{"compound": "TaVGeC", "space_group": "P63mc", "method": "r2SCAN", "absorption of a small sphere in water (400 to 700 nm) [μm²/μm³]": 13, "absorption of a small sphere in water (700 to 1350 nm) [μm²/μm³]": 4.9}
{"compound": "Hf2PtAs", "space_group": "P21/m", "method": "r2SCAN", "absorption of a small sphere in water (400 to 700 nm) [μm²/μm³]": 12, "absorption of a small sphere in water (700 to 1350 nm) [μm²/μm³]": 6.5}
{"compound": "VMo", "space_group": "Imma", "method": "r2SCAN", "absorption of a small sphere in water (400 to 700 nm) [μm²/μm³]": 10, "absorption of a small sphere in water (700 to 1350 nm) [μm²/μm³]": 3.6}
{"compound": "Pt2RhGa", "space_group": "Fmmm", "method": "r2SCAN", "absorption of a small sphere in water (400 to 700 nm) [μm²/μm³]": 12, "absorption of a small sphere in water (700 to 1350 nm) [μm²/μm³]": 4.0}
{"compound": "HfFe4Ag", "space_group": "F-43m", "method": "r2SCAN", "absorption of a small sphere in water (400 to 700 nm) [μm²/μm³]": 17, "absorption of a small sphere in water (700 to 1350 nm) [μm²/μm³]": 4.0}
{"compound": "YHgIn2", "space_group": "P4/mmm", "method": "r2SCAN", "absorption of a small sphere in water (400 to 700 nm) [μm²/μm³]": 15, "absorption of a small sphere in water (700 to 1350 nm) [μm²/μm³]": 2.5}
{"compound": "LaNiSi", "space_group": "P-6m2", "method": "r2SCAN", "absorption of a small sphere in water (400 to 700 nm) [μm²/μm³]": 23, "absorption of a small sphere in water (700 to 1350 nm) [μm²/μm³]": 5.0}
{"compound": "Mg2NiPdGe2", "space_group": "Ibam", "method": "r2SCAN", "absorption of a small sphere in water (400 to 700 nm) [μm²/μm³]": 25, "absorption of a small sphere in water (700 to 1350 nm) [μm²/μm³]": 7.2}
{"compound": "YPtZn3", "space_group": "P21/m", "method": "r2SCAN", "absorption of a small sphere in water (400 to 700 nm) [μm²/μm³]": 19, "absorption of a small sphere in water (700 to 1350 nm) [μm²/μm³]": 4.1}
{"compound": "Ca3Cu2Sn3", "space_group": "Cmcm", "method": "r2SCAN", "absorption of a small sphere in water (400 to 700 nm) [μm²/μm³]": 17, "absorption of a small sphere in water (700 to 1350 nm) [μm²/μm³]": 6.4}
{"compound": "KTl2IrBr8", "space_group": "P2/m", "method": "r2SCAN+rVV10", "absorption of a small sphere in water (400 to 700 nm) [μm²/μm³]": 8.6, "absorption of a small sphere in water (700 to 1350 nm) [μm²/μm³]": 5.3}
{"compound": "CaY2Ga9", "space_group": "P4/mmm", "method": "r2SCAN", "absorption of a small sphere in water (400 to 700 nm) [μm²/μm³]": 9.3, "absorption of a small sphere in water (700 to 1350 nm) [μm²/μm³]": 2.8}
{"compound": "ZrNb2B4", "space_group": "Immm", "method": "r2SCAN", "absorption of a small sphere in water (400 to 700 nm) [μm²/μm³]": 13, "absorption of a small sphere in water (700 to 1350 nm) [μm²/μm³]": 4.8}
{"compound": "YTiNi2", "space_group": "P4/mmm", "method": "r2SCAN", "absorption of a small sphere in water (400 to 700 nm) [μm²/μm³]": 15, "absorption of a small sphere in water (700 to 1350 nm) [μm²/μm³]": 6.4}
{"compound": "Ni2SbTe2", "space_group": "P63/mmc", "method": "r2SCAN+rVV10", "absorption of a small sphere in water (400 to 700 nm) [μm²/μm³]": 15, "absorption of a small sphere in water (700 to 1350 nm) [μm²/μm³]": 5.0}
{"compound": "Sc6GaTe3S2", "space_group": "C2/m", "method": "r2SCAN", "absorption of a small sphere in water (400 to 700 nm) [μm²/μm³]": 19, "absorption of a small sphere in water (700 to 1350 nm) [μm²/μm³]": 8.1}
{"compound": "LaNi2Cu", "space_group": "R-3m", "method": "r2SCAN", "absorption of a small sphere in water (400 to 700 nm) [μm²/μm³]": 19, "absorption of a small sphere in water (700 to 1350 nm) [μm²/μm³]": 4.8}
{"compound": "Sr2AuGa5", "space_group": "Cmcm", "method": "r2SCAN", "absorption of a small sphere in water (400 to 700 nm) [μm²/μm³]": 14, "absorption of a small sphere in water (700 to 1350 nm) [μm²/μm³]": 4.7}
{"compound": "Fe3Al2Si", "space_group": "P-3m1", "method": "r2SCAN", "absorption of a small sphere in water (400 to 700 nm) [μm²/μm³]": 18, "absorption of a small sphere in water (700 to 1350 nm) [μm²/μm³]": 7.0}
{"compound": "La3SnO", "space_group": "C2/m", "method": "r2SCAN+rVV10", "absorption of a small sphere in water (400 to 700 nm) [μm²/μm³]": 20, "absorption of a small sphere in water (700 to 1350 nm) [μm²/μm³]": 6.7}
{"compound": "Eu4N2HBr", "space_group": "R-3m", "method": "r2SCAN", "absorption of a small sphere in water (400 to 700 nm) [μm²/μm³]": 7.5, "absorption of a small sphere in water (700 to 1350 nm) [μm²/μm³]": 12}
{"compound": "Ca2Cu3AuAs4", "space_group": "P-4m2", "method": "r2SCAN", "absorption of a small sphere in water (400 to 700 nm) [μm²/μm³]": 16, "absorption of a small sphere in water (700 to 1350 nm) [μm²/μm³]": 7.9}
{"compound": "Zr3CSbN", "space_group": "P-3m1", "method": "r2SCAN", "absorption of a small sphere in water (400 to 700 nm) [μm²/μm³]": 21, "absorption of a small sphere in water (700 to 1350 nm) [μm²/μm³]": 4.5}
{"compound": "Ba2Pd8As", "space_group": "Amm2", "method": "r2SCAN", "absorption of a small sphere in water (400 to 700 nm) [μm²/μm³]": 19, "absorption of a small sphere in water (700 to 1350 nm) [μm²/μm³]": 5.5}